Calculated properties

gaseous BH2(OSiMe3), name: (trimethylsiloxy)borane | binary-encounter-Bethe (BEB) theory on Hartree-Fock orbitals with an ωB97M-V threshold (remark: not checked against measurements) | electron-impact total ionization cross section (TICS) at 100 eV 14.8 Å² | electron-impact total ionization cross section (TICS) at 200 eV 11.7 Å² | electron-impact total ionization cross section (TICS) at 500 eV 6.87 Å² | electron-impact total ionization cross section (TICS) at 1000 eV 4.16 Å²
gaseous NiO(OH), name: hydroxooxonickel | binary-encounter-Bethe (BEB) theory on Hartree-Fock orbitals with an ωB97M-V threshold (remark: not checked against measurements; its ionization threshold is unsure; Hartree-Fock's electronic state may differ from DFT's) | electron-impact total ionization cross section (TICS) at 100 eV 5.91 Å² | electron-impact total ionization cross section (TICS) at 200 eV 5.41 Å² | electron-impact total ionization cross section (TICS) at 500 eV 3.66 Å² | electron-impact total ionization cross section (TICS) at 1000 eV 2.37 Å²
gaseous InF2Br, name: bromodifluoroindium | binary-encounter-Bethe (BEB) theory on Hartree-Fock orbitals with an ωB97M-V threshold (remark: not checked against measurements) | electron-impact total ionization cross section (TICS) at 100 eV 8.74 Å² | electron-impact total ionization cross section (TICS) at 200 eV 7.55 Å² | electron-impact total ionization cross section (TICS) at 500 eV 4.82 Å² | electron-impact total ionization cross section (TICS) at 1000 eV 3.04 Å²
gaseous Ni(OAc)2, name: bis(acetato)nickel | binary-encounter-Bethe (BEB) theory on Hartree-Fock orbitals with an ωB97M-V threshold (remark: not checked against measurements; Hartree-Fock's electronic state may differ from DFT's; a ground state's spin is unsure) | electron-impact total ionization cross section (TICS) at 100 eV 16.0 Å² | electron-impact total ionization cross section (TICS) at 200 eV 14.0 Å² | electron-impact total ionization cross section (TICS) at 500 eV 9.01 Å² | electron-impact total ionization cross section (TICS) at 1000 eV 5.69 Å²